Calculations on La2Ga2Sn3 (C2/m) with DFT (r2SCAN) yield a volumetric mass density of 6.66 g/cc, an energy relative to competing phases of 94 meV atom⁻¹, an E$_{coh}$ of 3.93 eV per atom and a density of states at the Fermi energy of 0.44 per eV per atom.

Calculations on Ga$_4$O$_7$Sn (Pmn2$_1$, No. 31) with DFT (r2SCAN) yield a bulk modulus B$_0$ of 43 GPa.

With DFT (r2SCAN), we obtain for Ba2CuGeSi2 (Pmm2) (spin-orbit: if heavy) a line resistivity at 8 nm linewidth and 300 K (square cross-section, r2SCAN with any spin-orbit coupling correction) of 67.0 μΩ-cm.

With DFT (r2SCAN), we obtain for HfN$_4$Zr$_2$ (Cmcm, No. 63) a net magnetization of 0.00 μB per atom.

Calculations on the HfRh$_2$Sc(110) surface (Fm-3m, No. 225) with DFT (r2SCAN) yield a surface energy σ of 1.54 J/m^2.

Calculations on the (11-20) surface of Cd2Ti3O8 (P63mc) with DFT (r2SCAN) yield a surface energy σ of 0.86 J/m^2.

With hybrid DFT (HSE06), we obtain for CuRbTe$_3$ (P-1, No. 2) a theoretical minimum direct band gap of 1.03 eV, a volumetric mass density of 5.19 g/cc and an energy relative to competing phases of 51 meV atom⁻¹.

With r²SCAN+rVV10, we obtain for RhSc$_4$ (I4/m, No. 87) a second-highest principal plasma energy divided by the highest of 0.59, a solar absorptance α$_s$ (flat surface) of 45 %, a daylight transmittance at a film thickness of 10 nm of 34 %, a localised surface plasmon Q factor (−ε$_1$/ε$_2$) for 633 nm light of 0.22, an optical reflectivity at a wavelength of 633 nm of 52 % and a reflectance difference between polarizations at 633 nm of 11 points.

With DFT (r2SCAN), we obtain for BOs$_6$Ta$_2$ (Fm-3m, No. 225) a bulk modulus B$_0$ of 353 GPa.

With hybrid DFT (HSE06), we obtain for MgCdZn2S4 (I-42m) a theoretical minimum direct band gap of 3.26 eV.

With DFT (r2SCAN), we obtain for the Ca$_2$Ni$_2$Zn(001) surface (Immm, No. 71) (NM calculation) a surface energy σ of 0.76 J/m^2.

Calculations on HfO$_4$Sn (Cmmm, No. 65) with DFT (r2SCAN) yield a lattice contribution to the thermal conductivity along a at 300 K (Boltzmann transport, r2SCAN functional) of 27.15 W/mK, a lattice thermal conductivity along the b axis at 300 K (BTE, r2SCAN) of 25.40 W/mK, a κ$_{ph}$ ∥ c (300 K, BTE, r2SCAN) of 46.77 W/mK, a Λ$_{50}$ at 300 K (phonon BTE, r2SCAN) of 76.1 nm, a mean κ$_{lat}$ at 300 K with no phonon–isotope scattering (r2SCAN phonon BTE) of 33.73 W/mK and a four-phonon contribution to the total scattering rate of heat-carrying phonons at 300 K (BTE, r2SCAN) of 3.6 %.

Calculations on LuNiSi$_2$ (Cmcm, No. 63) with DFT (r2SCAN) yield a volumetric mass density of 7.79 g/cc, an energy relative to competing phases of -36 meV atom⁻¹ and a density of states at the Fermi energy of 0.31 per eV per atom.

Calculations on Ag$_2$MgS$_4$Si (I-42m, No. 121) with DD-RSH-CAM with spin-orbit coupling yield a theoretical VBM–CBM gap of 3.28 eV.

Calculations on AgNd3SiSe7 (P63, hexagonal) with DFT (r2SCAN) (remark: 4f levels left out) yield a theoretical VBM–CBM gap of 1.76 eV.

Calculations on ilmenite O$_3$SnZn (temperature: 300) with DFT (PBEsol) yield a lattice thermal conductivity along the most conductive direction at 300 K from the Boltzmann transport equation with PBEsol of 6.62 W/mK, an average κ$_L$ at 300 K without isotope scattering (PBEsol, phonon BTE) of 6.24 W/mK, a relative contribution of four-phonon processes to the scattering of heat-carrying modes at 300 K, from the Boltzmann transport equation with the PBEsol functional of 14.0 %, a MFP above which phonons contribute half of κ$_L$ at 300 K from the Boltzmann transport equation with PBEsol of 43.0 nm, a lattice thermal conductivity along the a axis at 300 K from the Boltzmann transport equation with the PBEsol functional of 6.62 W/mK and a lattice thermal conductivity along the b axis at 300 K from the Boltzmann transport equation with PBEsol of 6.62 W/mK.

With DFT (r2SCAN), we obtain for C$_3$Nb$_2$Zr (P-3m1, No. 164) (spin-orbit: if heavy) a minimum over directions of the phonon-limited resistivity ρ at 300 K (r2SCAN, with SOC correction if any) of 27.67 μΩ-cm, a resistivity anisotropy ρ$_{max}$/ρ$_{min}$ (r2SCAN, with any spin-orbit correction) of 1.01, a phonon-limited resistivity at 77 K from the Ziman formula (r2SCAN, including any spin-orbit correction) of 2.98 μΩ-cm, a temperature coefficient of the phonon-limited resistivity at 300 K (r2SCAN, with any spin-orbit correction) of 0.427 % per K, a Drude momentum relaxation time of electrons at 300 K in r2SCAN, with any spin-orbit coupling correction included of 5.8 fs and a Drude plasma energy at the r2SCAN level, with any correction for the spin-orbit interaction of 5.52 eV.

Calculations on chalcopyrite As$_2$GeMg with AMSET without the carriers' screening of phonons (r²SCAN's bands fitted to HSE06's, with spin-orbit coupling) yield an AMSET electron drift mobility at T = 300 K of 2726 cm² V⁻¹ s⁻¹, an AMSET-calculated power factor (PF) at 300 K, maximised over electron concentration of 7.5 μW/(cm K²), a Seebeck coefficient calculated with AMSET at 300 K and an electron concentration of 10¹⁹ cm⁻³ of -78 μV K⁻¹, a zT_max (n-type, 300 K, assumed κ$_{lat}$) of 0.20, an electron mobility μ$_e$ at 300 K along the second-highest-mobility axis (AMSET) of 2389 cm² V⁻¹ s⁻¹ and a Fröhlich scattering rate for electrons in the pristine material at 300 K of 5.1 per ps.

Calculations on antiperovskite NSbSr$_3$ (Pm-3m, No. 221) with r²SCAN+rVV10 yield an atomic volume of 27.6 Å³ per atom.

With r²SCAN+rVV10, we obtain for YGaTe2 (P21/m) a volumetric mass density of 6.43 g/cc, an energy relative to competing phases of 57 meV atom⁻¹ and an E$_{coh}$ of 4.20 eV per atom.

Calculations on La$_3$SiTe$_2$ (Fddd, No. 70) with r²SCAN+rVV10 yield a bulk modulus B$_0$ of 59 GPa.

Calculations on AgIn$_3$P$_2$Te$_2$ (P-4m2, No. 115) with G₀W₀@r²SCAN (with r²SCAN's spin-orbit coupling added) yield a theoretical spin-orbit-corrected G0W0 minimum direct gap of 0.52 eV and a theoretical direct QP gap minus fundamental QP gap (G_0W_0, SOC included) of 0.00 eV.

With phonons alone in r²SCAN, at 300 K, we obtain for LaPd$_4$Y (F-43m, No. 216) (spin-orbit: if heavy) an electron-phonon resistivity ρ$_e$-ph at T = 300 K of 59.12 μΩ-cm and a r2SCAN electron mean free path at 300 K, including any spin-orbit correction of 5.6 nm.

With Boltzmann equation in r²SCAN, with S's mass set to 79, we obtain for stannite CuZn2InS4 (I-42m) (temperature: 300, mass of: S, mass: 79.0) a relative coherence contribution to the lattice thermal conductivity at 300 K (BTE, r2SCAN, one element's mass changed) of 2.19 %, a four-phonon scattering fraction for heat-carrying modes at 300 K from the Boltzmann transport equation with r2SCAN and an altered atomic mass for one element of 12.5 %, a mean free path above which phonons carry half of the heat at 300 K (Boltzmann transport equation, r²SCAN, altered mass for one element) of 114.1 nm, a r2SCAN phonon thermal conductivity in the a direction at 300 K from Boltzmann transport theory with one element's mass artificially altered of 9.60 W/mK, a r2SCAN lattice thermal conductivity κ$_{lat}$ in the b direction at 300 K from the Boltzmann transport equation with one element's mass altered of 9.60 W/mK and a lattice thermal conductivity along the c axis at 300 K (BTE, r2SCAN, one element's mass modified) of 9.40 W/mK.